First-principles data

At the PBEsol on HSE06 geometries level, the F–Ti complex (F_O–Ti_Hf) in ferroelectric orthorhombic HfO2 (charge 0, spin 1/2, on the O site with 3 Hf at a mean 2.10 Å, about C1 symmetry, nucleus: O with 1 Ti at 2.09 Å and 3 Hf at 2.11 to 2.21 Å, 2.09 Å from the atom with the most spin) (remark: the electron may be partly the host's own) shows a Fermi contact hyperfine coupling a_iso of ¹⁷O of 2.59 MHz, a ¹⁷O anisotropic HFCC A_aniso (A∥ = A_iso + 2A_aniso) of -1.57 MHz, a ¹⁷O quadrupole coupling constant of -1.15 MHz and an atomic spin population (Voronoi partitioning) of 0.005 electrons.
At the rev-vdW-DF2 level, the band of the antisymmetric C-H stretch of CH3 bonded to In (4 modes per cell) at the reacting site after the step O-SiMe3* + InMe3 → O-InMe2* + SiMe4 (earlier: SiMe3(NMe2) binds at O-H and loses NMe2 as HNMe2) on α-cristobalite SiO2(101) with 4.9 single silanols per nm² (1.6 nm² cell) (remark: not checked against measurements; the product may have lower forms) shows an IR intensity per cell with the field normal to the surface of 9.5 km/mol.
At the r²SCAN level, an O atom (neighbours Ga at 1.87 Å (which has 3 O), In at 2.14 Å (5 O), In at 2.28 Å (6 O), In at 2.49 Å (5 O); 2.58 Å from the defect) at an O vacancy with one H 3.4 Å away (charge 0; as H on metal; the missing O was bonded to 2 In and 2 Ga; the metals nearest to the vacant site are Ga at 1.9 Å, In at 2.0 Å, Zn at 2.2 Å, Ga at 2.9 Å and Zn at 3.7 Å) in amorphous In-Ga-Zn oxide (In:Ga:Zn = 3:2:1) (remark: not checked against measurements; a learned potential made the glass; this form is never the stable one in HSE06) shows a ¹⁷O isotropic hyperfine coupling constant of -70.0 MHz, a smallest-magnitude ¹⁷O A-tensor principal component of -45.0 MHz, an intermediate-magnitude principal value of the ¹⁷O hyperfine tensor of -46.0 MHz and an oxygen-17 principal hyperfine parameter A of largest magnitude of -119 MHz.
At the RPBE//r²SCAN+rVV10 level, the removal of one surface atom as GeH2(g) on Ge(111), with one H on each top Ge atom, after adsorbing 6.4 H per nm² (1.25 nm² cell) (remark: not checked against measurements; a rebuilt layer, which a real surface needn't reach; an upper bound) shows a minimum removal energy over the sites sampled, any ligands coming from the surface of 1.77 eV.